DFT results

| formula | system | theory | remark | result |
|---|---|---|---|---|
| InP (F-43m) at a substitutional S doping level of 6.1×10²⁰ cm⁻³ (P-site dopant fraction x = 3.12%) | periodically arranged neutral impurities, cell dimensions from r2SCAN+rVV10 for the undoped crystal, no spin-orbit interaction | r2SCAN meta-GGA | not checked against measurements; the sampled k-points may miss some valleys | Fermi level position above the CBM (pristine host, same electron density, compensating jellium) 0.919 eV |
| ZnO:Ge (P6_3mc, N_Ge = 8.8×10²⁰ cm⁻³, substitutional on 2.08% of the Zn sublattice) | periodic charge-neutral doping, pristine r2SCAN lattice constants, SOC not included | HSE06 on r2SCAN geometries | not checked against measurements | Fermi level position above the CBM (pristine host, same electron density, compensating jellium) 1.507 eV |
| fluorine-doped SnO2 (P42/mnm) with [F_O] = 5.7×10²⁰ cm⁻³ (1.04% of that sublattice) | periodic charge-neutral doping, pristine r2SCAN lattice constants, SOC not included | TASK on r2SCAN geometries | not checked against measurements | penetration of the Fermi level into the conduction band 0.821 eV |
| Ta-doped SnO2 (P42/mnm, 4.17% of Sn sites substituted, 1.1×10²¹ cm⁻³) | periodic charge-neutral doping, pristine r2SCAN lattice constants, SOC not included | TASK on r2SCAN geometries | not checked against measurements; the Fermi level is uncertain | penetration of the Fermi level into the conduction band 1.164 eV |
| Ti-substituted In2O3 (Ia-3, 6.25% of the In sublattice, dopant concentration 1.9×10²¹ cm⁻³) | charge-neutral periodic doping, site bonded to 6 oxygen atoms, cell fixed to the undoped r2SCAN lattice, dopant site symmetry 2, no spin-orbit interaction | r2SCAN meta-GGA | not checked against measurements; another form is close in energy, and other methods may prefer it | penetration of the Fermi level into the conduction band 1.467 eV |
| R3m-phase InGaZnO4 doped on the In site at Zr/(Zr + In) = 25 at.% (3.1×10²¹ Zr atoms/cm³) | crystalline, Ga and Zn in distinct layers, ordered neutral dopants, lattice constants fixed at pristine r2SCAN values, SOC neglected | HSE06 on r2SCAN geometries | not checked against measurements | height of the Fermi level above the conduction band bottom for rigid-band doping of the pure crystal to the same free-electron density 2.006 eV; rigid-band DOS at EF of the host at the same n-type carrier concentration 3.2e+21 per eV per cm³ |
| InGaZnO4 (R3m) with Ti on 11.1% of the In sites (1.4×10²¹ cm⁻³) | crystal with Ga and Zn in separate layers, periodic array of neutral dopants, at the undoped r2SCAN lattice, no spin-orbit coupling | TASK on r2SCAN geometries | not checked against measurements; dopant states pin the Fermi level, so the carrier count is an estimate | penetration of the Fermi level into the conduction band 0.539 eV |
| Ge (Fd-3m) with P on 1.56% of the Ge sites (6.8×10²⁰ cm⁻³) | periodic array of neutral dopants, at the undoped r2SCAN lattice, no spin-orbit coupling, conduction band edge taken at L | LAK on r2SCAN geometries | not checked against measurements | height of the Fermi level above the conduction band bottom for rigid-band doping of the pure crystal to the same free-electron density 0.374 eV; rigid-band DOS at EF of the host at the same n-type carrier concentration 4.8e+21 per eV per cm³ |
| 4H-SiC (P63mc) at a substitutional P doping level of 7.6×10²⁰/cm³ (1.56% of Si lattice sites) | charge-neutral periodic doping, quasicubic site bonded to 4 carbon atoms, cell fixed to the undoped r2SCAN lattice, dopant site symmetry 3m, no spin-orbit interaction | r2SCAN meta-GGA | not checked against measurements; another form is close in energy, and other methods may prefer it | height of the Fermi level above the conduction band bottom for rigid-band doping of the pure crystal to the same free-electron density 0.290 eV; rigid-band DOS at EF of the host at the same n-type carrier concentration 5.7e+21 per eV per cm³ |
| Zn-site-doped InGaZnO4 (R3m, Ge/(Ge + Zn) = 6.25 at.%, N_Ge = 7.7×10²⁰ cm⁻³) | crystalline, Ga and Zn in distinct layers, ordered neutral dopants, lattice constants fixed at pristine r2SCAN values, SOC neglected | r2SCAN meta-GGA | not checked against measurements | height of the Fermi level above the conduction band bottom for rigid-band doping of the pure crystal to the same free-electron density 1.415 eV; rigid-band DOS at EF of the host at the same n-type carrier concentration 2.2e+21 per eV per cm³ |
| R3m-phase InGaZnO4 doped on the Zn site at Hf/(Hf + Zn) = 25 at.% (3.1×10²¹ Hf atoms/cm³) | crystalline, Ga and Zn in distinct layers, ordered neutral dopants, lattice constants fixed at pristine r2SCAN values, SOC neglected | r2SCAN meta-GGA | not checked against measurements; the Fermi level is uncertain | penetration of the Fermi level into the conduction band 2.539 eV |
| P-doped 3C-SiC (F-43m) with 3.12% of the Si sites substituted (1.5×10²¹ cm⁻³) | periodic charge-neutral doping, pristine r2SCAN lattice constants, SOC not included | HSE06 on r2SCAN geometries | not checked against measurements | penetration of the Fermi level into the conduction band 0.651 eV |
| R3m-phase InGaZnO4 doped on the Ga site at Nb/(Nb + Ga) = 11.1 at.% (1.4×10²¹ Nb atoms/cm³) | host crystal with unmixed Ga and Zn layers at its undoped r2SCAN lattice constants, regularly spaced neutral dopants on sites with mirror symmetry only, without spin-orbit effects | LAK on r2SCAN geometries | not checked against measurements; another form is close in energy, and other methods may prefer it | Fermi level position above the CBM (pristine host, same electron density, compensating jellium) 1.312 eV |
| Ia-3 In2O3 with 9.5×10²⁰ Sn atoms/cm³ occupying 3.12% of the In positions | charge-neutral periodic doping, site bonded to 6 oxygen atoms, cell fixed to the undoped r2SCAN lattice, dopant site symmetry -3, no spin-orbit interaction | TASK on r2SCAN geometries | not checked against measurements; another form is close in energy, and other methods may prefer it | height of the Fermi level above the conduction band bottom for rigid-band doping of the pure crystal to the same free-electron density 1.110 eV; rigid-band DOS at EF of the host at the same n-type carrier concentration 1.6e+21 per eV per cm³ |
| InP (F-43m) at a substitutional Se doping level of 3.1×10²⁰ cm⁻³ (P-site dopant fraction x = 1.56%) | periodically arranged neutral impurities, cell dimensions from r2SCAN+rVV10 for the undoped crystal, no spin-orbit interaction | TASK on r2SCAN geometries | not checked against measurements; the sampled k-points may miss some valleys | Fermi level position above the CBM (pristine host, same electron density, compensating jellium) 0.643 eV |
| GaN (P63mc) with Te on 2.08% of the N sites (9.2×10²⁰ cm⁻³) | periodic array of neutral dopants, at the undoped r2SCAN lattice, no spin-orbit coupling | LAK on r2SCAN geometries | not checked against measurements | Fermi level position above the CBM (pristine host, same electron density, compensating jellium) 1.137 eV |